Computed values

According to r²SCAN, tetragonal PdZn3 (space group I4/mmm, #139) has a magnetic moment of 0.00 μ_B/atom.
At the r²SCAN level, rhombohedral KBa6TaSi6F42 (space group R-3, #148) shows a magnetic moment of 0.00 μ_B/atom.
According to PBEsol, LaNi2In2 (space group C2/m) has a magnetic moment of 0.00 μ_B/atom.
According to r²SCAN, trigonal CaAl2C2 (space group P-3m1, #164) has a magnetic moment of 0.00 μ_B/atom.
At the r²SCAN+rVV10 level, TlInS2 (space group I-42d) shows a magnetic moment of 0.00 μ_B/atom.
According to r²SCAN, cubic Nb3Co4Be7B (space group Fm-3m, #225) (remark: the magnetic order is undecided) has a magnetic moment of 0.00 μ_B/atom.
According to r²SCAN, rhombohedral Sc2MgMn2Ni2Cu2Sb5 (space group R3m, #160) (remark: the magnetic order is undecided) has a magnetic moment of 0.66 μ_B/atom.
At the r²SCAN+rVV10 level, rhombohedral YGaS2 (space group R-3m, #166) shows a magnetic moment of 0.00 μ_B/atom.
At the r²SCAN level, CuTa2O6 (space group P1) (remark: the magnetic order is undecided) shows a magnetic moment of 0.11 μ_B/atom.
At the r²SCAN level, tetragonal Sc2MgCo2 (space group P4/mbm, #127) shows a magnetic moment of 0.33 μ_B/atom.
At the r²SCAN level, monoclinic VW3C2 (space group Pc, #7) shows a magnetic moment of 0.00 μ_B/atom.
At the rev-vdW-DF2 level, monoclinic Mo2Te3 (space group C2/m, #12) shows a magnetic moment of 0.00 μ_B/atom.
According to r²SCAN, tetragonal CaSiAs2 (space group I-42d, #122) has a magnetic moment of 0.00 μ_B/atom.
At the r²SCAN level, rhombohedral Ca3MoO6 (space group R3, #146) shows a magnetic moment of 0.00 μ_B/atom.
At the r²SCAN level, monoclinic Th2HfTaON5 (space group Pc, #7) shows a magnetic moment of 0.00 μ_B/atom.
According to r²SCAN, Fe10BeZn (space group P4/mmm) has a magnetic moment of 2.16 μ_B/atom.
According to r²SCAN+rVV10, cubic MgRh3Be (space group Pm-3m, #221) has a magnetic moment of 0.00 μ_B/atom.
According to HSE06, triclinic PdHf3V8O24 (space group P-1, #2) has a magnetic moment of 0.00 μ_B/atom.
At the r²SCAN+rVV10 level, hexagonal CsRbSc2O4 (space group P-6m2, #187) shows a magnetic moment of 0.00 μ_B/atom.
At the r²SCAN level, orthorhombic ScAu2Al (space group Cmcm, #63) shows a magnetic moment of 0.00 μ_B/atom.
According to r²SCAN, Eu6ClF13 (space group P3) (remark: the magnetic order is undecided) has a magnetic moment of 2.00 μ_B/atom.
At the r²SCAN level, YZr2N3 (space group P-3m1) shows a magnetic moment of 0.00 μ_B/atom.
According to r²SCAN, cubic Na3Ga3As4O12 (space group I-43d, #220) has a magnetic moment of 0.00 μ_B/atom.
According to r²SCAN, rhombohedral Mn3Fe3OsN7 (space group R3, #146) (remark: the magnetic order is undecided) has a magnetic moment of 0.09 μ_B/atom.